Crystal	Symmetry	Functional	Result
Y2Pd4Ga3Ge	P-4m2	r2SCAN	electron occupation of the 4d subshell per yttrium atom 1.9; band center ε_4d − EF of occupied Y states -2.49 eV; electron occupation of the 4d subshell per palladium atom 9.2; band center ε_4d − EF of occupied Pd states -3.70 eV; electron occupation of the 4s subshell per gallium atom 1.2; band center ε_4s − EF of occupied Ga states -6.86 eV
FePd2Te2	Ibam	r2SCAN	electron occupation of the 5p subshell per tellurium atom 4.2; band center ε_5p − EF of occupied Te states -3.62 eV
monoclinic SrCoAs2O7	P21/c	r²SCAN+U	electron occupation of the 3d subshell per cobalt atom 7.2; occupied Co 3d band center relative to the valence band maximum -2.40 eV; electron occupation of the 4s subshell per arsenic atom 0.5; occupied As 4s band center relative to the valence band maximum -9.15 eV; electron occupation of the 4p subshell per arsenic atom 1.2; occupied As 4p band center relative to the valence band maximum -5.34 eV
monoclinic CaAg2SiF8	P2/m	r2SCAN	electron occupation of the 4d subshell per silver atom 9.9; occupied Ag 4d band center relative to the valence band maximum -1.02 eV; electron occupation of the 3p subshell per silicon atom 0.6; occupied Si 3p band center relative to the valence band maximum -7.15 eV; electron occupation of the 2p subshell per fluorine atom 5.7; occupied F 2p band center relative to the valence band maximum -4.50 eV
tetragonal La2NiPdN	P4/mmm	r2SCAN	electron occupation of the 4d subshell per palladium atom 9.3; band center ε_4d − EF of occupied Pd states -3.35 eV; electron occupation of the 2p subshell per nitrogen atom 4.1; band center ε_2p − EF of occupied N states -4.19 eV
La2Ni4SnSb3	P-4m2	r2SCAN	electron occupation of the 5p subshell per antimony atom 3.6; band center ε_5p − EF of occupied Sb states -3.70 eV
monoclinic Y6AuTe5	C2/m	r²SCAN+rVV10	electron occupation of the 5p subshell per tellurium atom 4.6; band center ε_5p − EF of occupied Te states -4.31 eV
Ga2UBr6	P21/c	r²SCAN+U	electron occupation of the 4p subshell per bromine atom 5.2; occupied Br 4p band center relative to the valence band maximum -2.04 eV
Fe3B7O13F	R3c	r²SCAN+U	electron occupation of the 2p subshell per fluorine atom 5.7; occupied F 2p band center relative to the valence band maximum -5.44 eV
orthorhombic CaPtCd	Pnma	r2SCAN	electron occupation of the 5d subshell per platinum atom 9.5; band center ε_5d − EF of occupied Pt states -2.83 eV; electron occupation of the 4d subshell per cadmium atom 10; band center ε_4d − EF of occupied Cd states -9.02 eV
Rb3Ba2PaO6	C2/m	r2SCAN	electron occupation of the 4p subshell per rubidium atom 6.0; occupied Rb 4p band center relative to the valence band maximum -10.28 eV; electron occupation of the 5p subshell per barium atom 5.9; occupied Ba 5p band center relative to the valence band maximum -10.77 eV; electron occupation of the 6d subshell per protactinium atom 1.8; occupied Pa 6d band center relative to the valence band maximum -2.04 eV
trigonal Na14Zn2S9	P-3	r2SCAN	electron occupation of the 3d subshell per zinc atom 10; occupied Zn 3d band center relative to the valence band maximum -5.28 eV; electron occupation of the 3p subshell per sulfur atom 5.4; occupied S 3p band center relative to the valence band maximum -0.87 eV
tetragonal LuWO4	I41/a	r²SCAN+U	electron occupation of the 5d subshell per lutetium atom 1.1; occupied Lu 5d band center relative to the valence band maximum -5.80 eV; electron occupation of the 4f subshell per lutetium atom 14; occupied Lu 4f band center relative to the valence band maximum -4.12 eV; electron occupation of the 5d subshell per tungsten atom 3.3; occupied W 5d band center relative to the valence band maximum -5.75 eV
tetragonal Sr4In2N	I41/amd	r2SCAN	electron occupation of the 5s subshell per indium atom 1.5; band center ε_5s − EF of occupied In states -4.96 eV; electron occupation of the 5p subshell per indium atom 2.9; band center ε_5p − EF of occupied In states -0.98 eV; electron occupation of the 2p subshell per nitrogen atom 4.9; band center ε_2p − EF of occupied N states -1.73 eV
monoclinic C5H5BrCuIN2	P21/c	r²SCAN+rVV10	electron occupation of the 1s subshell per hydrogen atom 0.5; occupied H 1s band center relative to the valence band maximum -7.60 eV; electron occupation of the 5p subshell per iodine atom 5.5; occupied I 5p band center relative to the valence band maximum -3.06 eV; electron occupation of the 4p subshell per bromine atom 5.0; occupied Br 4p band center relative to the valence band maximum -3.73 eV
tetragonal Hf3Ni12Zn	P4/mmm	r2SCAN	electron occupation of the 5d subshell per hafnium atom 3.3; band center ε_5d − EF of occupied Hf states -3.24 eV; electron occupation of the 3d subshell per nickel atom 8.9; band center ε_3d − EF of occupied Ni states -1.99 eV; electron occupation of the 3d subshell per zinc atom 10; band center ε_3d − EF of occupied Zn states -7.17 eV
orthorhombic Zn5Al3	Cmmm	r2SCAN	electron occupation of the 3d subshell per zinc atom 10; band center ε_3d − EF of occupied Zn states -7.96 eV; electron occupation of the 3p subshell per aluminum atom 2.9; band center ε_3p − EF of occupied Al states -4.42 eV
tetragonal CaNi2AsP	I4mm	r2SCAN	electron occupation of the 3d subshell per nickel atom 8.9; band center ε_3d − EF of occupied Ni states -2.19 eV; electron occupation of the 4s subshell per arsenic atom 1.7; band center ε_4s − EF of occupied As states -12.12 eV; electron occupation of the 4p subshell per arsenic atom 4.0; band center ε_4p − EF of occupied As states -4.41 eV
CaFeV(P2O7)2	P1	r²SCAN+U	electron occupation of the 3d subshell per iron atom 5.6; occupied Fe 3d band center relative to the valence band maximum -7.40 eV; electron occupation of the 3d subshell per vanadium atom 3.0; occupied V 3d band center relative to the valence band maximum -2.11 eV; electron occupation of the 3p subshell per phosphorus atom 1.1; occupied P 3p band center relative to the valence band maximum -6.84 eV
Sn3W(PO4)6	R3	r2SCAN	electron occupation of the 5s subshell per tin atom 0.6; occupied Sn 5s band center relative to the valence band maximum -8.42 eV; electron occupation of the 5p subshell per tin atom 0.9; occupied Sn 5p band center relative to the valence band maximum -5.67 eV; electron occupation of the 5d subshell per tungsten atom 3.1; occupied W 5d band center relative to the valence band maximum -5.36 eV
cubic Hf3TiN	Pm-3m	r2SCAN	electron occupation of the 5d subshell per hafnium atom 2.9; band center ε_5d − EF of occupied Hf states -1.84 eV; electron occupation of the 3d subshell per titanium atom 2.7; band center ε_3d − EF of occupied Ti states -0.89 eV; electron occupation of the 2p subshell per nitrogen atom 4.1; band center ε_2p − EF of occupied N states -5.06 eV
Li2PdBr5	Cmcm	r²SCAN+rVV10	electron occupation of the 4d subshell per palladium atom 8.7; band center ε_4d − EF of occupied Pd states -3.38 eV; electron occupation of the 4p subshell per bromine atom 5.4; band center ε_4p − EF of occupied Br states -2.67 eV
monoclinic Rb2Cd2PoO6	C2/m	r2SCAN	electron occupation of the 2p subshell per oxygen atom 5.1; occupied O 2p band center relative to the valence band maximum -1.83 eV
tetragonal BaIn4Ga3	P4/mmm	r2SCAN	electron occupation of the 5p subshell per barium atom 5.9; band center ε_5p − EF of occupied Ba states -14.32 eV; electron occupation of the 5s subshell per indium atom 1.1; band center ε_5s − EF of occupied In states -5.53 eV; electron occupation of the 5p subshell per indium atom 1.9; band center ε_5p − EF of occupied In states -3.68 eV
orthorhombic Ni2ZnP	Pnma	r2SCAN	electron occupation of the 3d subshell per nickel atom 8.9; band center ε_3d − EF of occupied Ni states -2.37 eV; electron occupation of the 3d subshell per zinc atom 10; band center ε_3d − EF of occupied Zn states -7.67 eV; electron occupation of the 3p subshell per phosphorus atom 4.0; band center ε_3p − EF of occupied P states -5.52 eV
tetragonal SrAl4	I4/mmm	r2SCAN	electron occupation of the 3p subshell per aluminum atom 2.4; band center ε_3p − EF of occupied Al states -3.19 eV
monoclinic Sr6NiRu2O12	C2/m	r²SCAN+U	electron occupation of the 3d subshell per nickel atom 8.2; occupied Ni 3d band center relative to the valence band maximum -2.87 eV; electron occupation of the 4d subshell per ruthenium atom 5.6; occupied Ru 4d band center relative to the valence band maximum -4.42 eV; electron occupation of the 2p subshell per oxygen atom 5.1; occupied O 2p band center relative to the valence band maximum -2.56 eV
hexagonal YCdZn	P-62m	r2SCAN	electron occupation of the 4d subshell per yttrium atom 2.6; band center ε_4d − EF of occupied Y states -1.65 eV; electron occupation of the 4d subshell per cadmium atom 9.9; band center ε_4d − EF of occupied Cd states -9.01 eV; electron occupation of the 3d subshell per zinc atom 9.9; band center ε_3d − EF of occupied Zn states -7.26 eV
monoclinic Cu5AgAl6	P2/m	r2SCAN	electron occupation of the 3d subshell per copper atom 9.7; band center ε_3d − EF of occupied Cu states -4.29 eV; electron occupation of the 4d subshell per silver atom 9.7; band center ε_4d − EF of occupied Ag states -6.89 eV; electron occupation of the 3p subshell per aluminum atom 2.6; band center ε_3p − EF of occupied Al states -4.72 eV
orthorhombic Y11Mg9Zn4	Cmmm	r2SCAN	electron occupation of the 4d subshell per yttrium atom 2.5; band center ε_4d − EF of occupied Y states -1.22 eV; electron occupation of the 3d subshell per zinc atom 9.9; band center ε_3d − EF of occupied Zn states -7.26 eV
RbTlGeOSeS	C2/m	r²SCAN+rVV10	electron occupation of the 4s subshell per germanium atom 0.9; occupied Ge 4s band center relative to the valence band maximum -9.14 eV; electron occupation of the 4p subshell per germanium atom 1.3; occupied Ge 4p band center relative to the valence band maximum -4.41 eV; electron occupation of the 2p subshell per oxygen atom 5.0; occupied O 2p band center relative to the valence band maximum -4.01 eV
trigonal Rb3Ag2CaF9	P-3m1	r2SCAN	electron occupation of the 4p subshell per rubidium atom 6.0; occupied Rb 4p band center relative to the valence band maximum -9.23 eV; electron occupation of the 4d subshell per silver atom 9.3; occupied Ag 4d band center relative to the valence band maximum -2.76 eV; electron occupation of the 2p subshell per fluorine atom 5.7; occupied F 2p band center relative to the valence band maximum -3.34 eV